Computed values

GeBiTe2Se [C2], under biaxial strain of +1% in the (001) plane
functional: BEEF-vdW
lowest optical phonon at the zone centre (negative if imaginary): 23.79 cm⁻¹

HfSnK2Se4 [P2/m], [100]–[010] shear strain: +2.25%
functional: SOGGA
lowest optical phonon at the zone centre (negative if imaginary): 54.98 cm⁻¹

NiO2F2 [P-1], +2.4% uniaxial strain along [010]
functional: rVV10
lowest optical phonon at the zone centre (negative if imaginary): 145.6 cm⁻¹

Pd3Pt [Pm-3m], lattice fixed to that of PtNi3
functional: PET-OMat-S (machine-learned potential)
lowest optical phonon at the zone centre (negative if imaginary): 213.9 cm⁻¹

TaRh [P4/mmm], on the lattice of VRh
functional: r2SCAN
lowest optical phonon at the zone centre (negative if imaginary): 195.7 cm⁻¹

BaPtSn2 [R-3m]
functional: PBEsol
lowest optical phonon at the zone centre (negative if imaginary): 66.17 cm⁻¹
resistivity from phonons at 300 K (in the basal plane): 18.66 μΩ cm
resistivity from phonons at 300 K (along c): 40.74 μΩ cm
electron-phonon coupling constant λ: 0.350
electrons' mean free path at 300 K: 9.233 nm

MgZn4Se3Te2 [R3m], +2% biaxial strain in the (0001) plane
functional: PET-OMat-S (machine-learned potential)
lowest optical phonon at the zone centre (negative if imaginary): 31.91 cm⁻¹

TiW2 [Cmcm]
functional: r2SCAN
lowest optical phonon at the zone centre (negative if imaginary): 118.5 cm⁻¹

YAlSbAsO8 [I-4m2]
functional: PBEsol
lowest optical phonon at the zone centre (negative if imaginary): -211.2 cm⁻¹
mean electronic relative permittivity: 4.191
long-wavelength refractive index (mean over directions): 2.047
birefringence (extraordinary less ordinary index): 0.190

Nb3Ta4 [P6/mmm], under biaxial strain of -2.4% in the (0001) plane
functional: r2SCAN
lowest optical phonon at the zone centre (negative if imaginary): 89.13 cm⁻¹

ZrHfEu2P4 [P2/m]
functional: PBEsol
remark: not the ground state
lowest optical phonon at the zone centre (negative if imaginary): 95.42 cm⁻¹

CuSrBaGe [R3m]
functional: PET-MAD-S 1.6 (machine-learned potential)
lowest optical phonon at the zone centre (negative if imaginary): 68.90 cm⁻¹

Ga3AlN2P2 [P3m1]
functional: PBEsol
remark: doubtful: differences from other cells or methods may come from unequal k-meshes, smearings or other settings
lowest optical phonon at the zone centre (negative if imaginary): 63.61 cm⁻¹

RbCs2AsF6 [Fm-3m], +1.6% axial strain along [110] at fixed cross-section
functional: r2SCAN
lowest optical phonon at the zone centre (negative if imaginary): -79.85 cm⁻¹

MgAu2SiTe4 [I-4]
functional: r2SCAN
lowest optical phonon at the zone centre (negative if imaginary): 11.11 cm⁻¹

ZrRhNiCu [Pmmm]
functional: PET-OMAD-S (machine-learned potential)
lowest optical phonon at the zone centre (negative if imaginary): 144.9 cm⁻¹